First-principles data

CuHf15C6N10 [Im-3m], no spin / r2SCAN meta-GGA / E_f: -1.48 eV per atom
CaSi2B2O8 [P-1] / r2SCAN meta-GGA / E_f: -2.83 eV per atom
Pb2Sc7N6 [P6_3/mmc], no spin / r2SCAN+rVV10 / E_f: -1.83 eV per atom
Y3SiTe2 [C2/m] / r2SCAN meta-GGA / E_f: -1.44 eV per atom
Ti2BO [Cmcm] / r2SCAN meta-GGA / E_f: -1.83 eV per atom
Ru5ZnAl6 [Immm] / r2SCAN meta-GGA / E_f: -0.71 eV per atom
Ba4Ge3O10 [C2/c] / r2SCAN meta-GGA / E_f: -2.55 eV per atom
Mg2MnN2 [P-3m1] / r2SCAN+rVV10 / E_f: -0.70 eV per atom
Cs2Mg4SiF14 [C2/m] / r2SCAN meta-GGA / E_f: -3.63 eV per atom
bixbyite-type Sm2O3 / r2SCAN meta-GGA / E_f: -3.73 eV per atom; vs lab value: formation enthalpy = -1827.4 kJ/mol (cubic, 298 K)
Cu2HgZn3Al2Te8 [C2] / r2SCAN meta-GGA / E_f: -0.45 eV per atom
KBa3Cu8S8 [Pm] / r2SCAN meta-GGA / E_f: -1.02 eV per atom